* Na₂CN₂ (disodium cyanamide) in C2/m, no. 12, (001) biaxial strain, ε = +1%: DFT-PBEsol harmonic average of the effective mass of holes over crystal directions 2.593 mₑ, E_strained − E_unstrained 0.531 meV/atom, average in-plane normal stress (+ tensile, − compressive) 0.768 GPa
* LiScNiSi in F4̄3m, no. 216: DFT (r2SCAN) harmonic average of the effective mass of holes over crystal directions 0.394 mₑ, Voigt–Reuss–Hill shear modulus 82.00 GPa, Young's modulus E in the Hill approximation 199.7 GPa, C11 206.8 GPa, C12 73.60 GPa
* Hf3ZrS8 in R-3m, +3.6% uniaxial strain along [1-100]: rev-vdW-DF2 harmonic average of the effective mass of holes over crystal directions 0.843 mₑ, E_strained − E_unstrained 11.21 meV/atom, stress along the uniaxial loading direction (positive for tension) 4.457 GPa
* Y₂SiWO₈ in I4̄, no. 82: hybrid DFT (HSE06) (remark: doubtful) harmonic average of the effective mass of holes over crystal directions 3.674 mₑ
* ordered Zr₀.₅Ti₀.₅O₂ in Pmmm, no. 47: DFT-PBEsol harmonic average of the effective mass of holes over crystal directions 2.244 mₑ
* In₃Al₃P₄As₂ in P3m1, no. 156, (0001) biaxial strain, ε = +2%: MS0 harmonic average of the effective mass of holes over crystal directions 0.269 mₑ, E_strained − E_unstrained 9.016 meV/atom, average in-plane normal stress (+ tensile, − compressive) 3.043 GPa
* Ba₂TiSnO₆ in P4/mmm, no. 123, [001], [110] shear strain component = +3.6%: hybrid DFT (HSE06) (remark: doubtful) harmonic average of the effective mass of holes over crystal directions 1.113 mₑ
* C8H10N2 in P21/c, at 8 GPa: r2SCAN+D3(BJ) harmonic average of the effective mass of holes over crystal directions 1.192 mₑ
* ordered CdMo₀.₅W₀.₅O₄ in I4̄, no. 82: TPSS (remark: doubtful) harmonic average of the effective mass of holes over crystal directions 2.707 mₑ
* BP in P63/mmc, +0.75% biaxial strain in the (0001) plane: DFT (LDA) harmonic average of the effective mass of holes over crystal directions 0.323 mₑ
* YGaSe₃ in Pnma, no. 62: DFT-PBEsol harmonic average of the effective mass of holes over crystal directions 0.321 mₑ
* SrO2 in C2/c, +2.25% shear strain between [010] and [001]: hybrid DFT (HSE06) (remark: doubtful: the differences between the cells may be largely numerical noise or rounding) harmonic average of the effective mass of holes over crystal directions 1.608 mₑ
* Sc2Te3 in R-3c: TASK harmonic average of the effective mass of holes over crystal directions 0.228 mₑ
* ordered Cs₀.₇₅Rb₀.₂₅Cl in Im3̄m, no. 229: DFT-PBEsol harmonic average of the effective mass of holes over crystal directions 1.230 mₑ, Voigt–Reuss–Hill shear modulus 11.00 GPa, Young's modulus E in the Hill approximation 27.65 GPa, C11 38.77 GPa, C12 8.94 GPa
* Li₂HgGeS₂Se₂ in Fmm2, no. 42, (001) biaxial strain, ε = -2%: GLLB-SC (remark: doubtful) harmonic average of the effective mass of holes over crystal directions 1.056 mₑ
* C₁₀H₆In₂F₄N₄ in C2/m, no. 12: HSE06+D3 (remark: doubtful) harmonic average of the effective mass of holes over crystal directions 2.976 mₑ